According to SevenNet-0 (machine-learned potential), Bi<sub>Se</sub> in tetragonal Ba<sub>2</sub>Ag<sub>2</sub>SeTeF<sub>2</sub> (P4mm) (1 in 4) has a substitutional energy of 1.71 eV.
According to HSE06, the (100) surface of PtNi2 (C2/m) (15.4 Å film) (remark: doubtful: the cells may be in different spin or electronic states, so their differences needn't come from the stated change) has an electron work function of 4.39 eV.
According to HSE06, Co<sub>Ru</sub> (14-fold site) in tetragonal Nb-Ru-Rh-Al compound NbRu<sub>2</sub>RhAl<sub>2</sub> (P4mm) (1 in 8) has a substitutional energy of 1.70 eV.
According to MACE-MPA-0 (machine-learned potential), triclinic Sr<sub>4</sub>Te<sub>3</sub>Se<sub>5</sub> (P1) (remark: doubtful) has a formation energy referenced to the C2/c phases of SrSe<sub>2</sub> and SrTe<sub>2</sub> of 18.65 meV atom⁻¹.
According to r²SCAN, V<sub>O</sub>[0] (1-fold site) in hexagonal SiBi<sub>3</sub>O<sub>7</sub> (P6<sub>3</sub>) (44-atom cell) has an average outward displacement of the defect's nearest neighbors of 0.427 Å and a greatest distance moved by any host atom of 0.427 Å.
According to HSE06, the (11-20) facet of rhombohedral AgCl (silver chloride) (R3m) (8.4 Å film) (remark: doubtful: it includes the strain energy of another functional's geometry) has an E<sub>surf</sub> of 0.18 J/m2.
At the r²SCAN level, rhombohedral Pt<sub>6</sub>Al<sub>3</sub>In<sub>5</sub>Si (platinum aluminum indium silicide) (R3) shows a density of electronic states g(E) within roughly 0.4 eV on either side of the Fermi level of 0.212 states/eV per atom, a G<sub>Hill</sub> of 46.34 GPa, a polycrystalline Young's modulus (Hill) of 124.8 GPa, a formation energy referenced to the R-3 phases of Pt<sub>6</sub>In<sub>8</sub>Si and Pt<sub>6</sub>Al<sub>8</sub>Si of 64.76 meV atom⁻¹, a ν<sub>VRH</sub> of 0.346 and a polycrystalline longitudinal elastic wave velocity v<sub>l</sub> of 4.195 km s⁻¹.
At the r²SCAN level, hexagonal Co-Ni-Cu compound Co<sub>3</sub>Ni<sub>3</sub>Cu (P6<sub>3</sub>/m) shows a density of electronic states g(E) within roughly 0.4 eV on either side of the Fermi level of 0.931 states/eV per atom, a spin polarization near the Fermi level of -68.96 % and a largest single-site spin moment (m<sub>max</sub>) of 1.996 μB.
According to HSE06, Zn<sub>Al</sub> in tetragonal La-Sc-Al compound LaScAl<sub>2</sub> (P4/mmm) (5% Zn) has a density of electronic states g(E) within roughly 0.4 eV on either side of the Fermi level of 0.430 states/eV per atom.
At the HSE06 level, Pb<sub>Zr</sub> (14-fold site) in orthorhombic Zr<sub>3</sub>AlN (zirconium aluminum nitride) (Cmcm) (8.33% Pb) shows a density of electronic states g(E) within roughly 0.4 eV on either side of the Fermi level of 0.396 states/eV per atom.
According to r²SCAN, the (10-11) surface of Ir3Cu2 (R-3m) (4.6 Å film) (remark: doubtful: the cells may differ in a second way, such as a distortion that only some of them made, so their differences needn't come from the stated change) has an E<sub>surf</sub> of 2.56 J/m2.
At the HSE06+D3(BJ) level, F<sub>N</sub> (next to 1 C) in orthorhombic CuC<sub>2</sub>N<sub>3</sub> (Cmcm) (4.17% F) shows a computed max. energy gap near E<sub>F</sub> of 3.404 eV and a computed E<sub>gap</sub> (HOMO-LUMO) of 3.404 eV.
At the HSE03 level, V<sub>Pd</sub>[0] in CsCl-type CaPd (32-atom cell) shows a density of electronic states g(E) within roughly 0.4 eV on either side of the Fermi level of 0.341 states/eV per atom.
According to HSE06, the (11-20) facet of rhombohedral BaAu<sub>3</sub>Si (barium gold silicide) (R3m) (6.8 Å film) (remark: doubtful: it includes the strain energy of another functional's geometry) has an E<sub>surf</sub> of 0.78 J/m2.
At the HSE06 level, a neutral Ba vacancy (site 1 of 2) in 4H-BaCrO3 (P63/mmc) (40-atom cell, from the pure elements) (remark: not the ground state; doubtful: it includes the strain energy of another functional's geometry) shows a defect formation energy of 8.71 eV.
At the PBEsol level, the tetragonal Ta-V-W compound Ta<sub>3</sub>VW<sub>2</sub> (110) surface (P4/mmm) (6.8 Å film) shows an electron work function of 4.87 eV.